Computed values

* Sc₃Rh₂PdGa₃ in P6̄2m, No. 189, (101̄0)-oriented surface, film 6.2 angstroms in thickness: optB88-vdW work function 3.82 eV